Computed values

1. NdNb2O6F(110) [Imma]: band alignment in G0W0 (on r2SCAN's bands) (remark: the crystal distorts in a learned potential; 4f levels left out) ionisation energy by G0W0 7.83 eV, electron affinity by G0W0 3.69 eV, margin for making hydrogen at pH 7 by G0W0 0.34 eV, margin for making oxygen at pH 7 by G0W0 2.58 eV, limiting margin for splitting neutral water by G0W0 at the most stable face 0.34 eV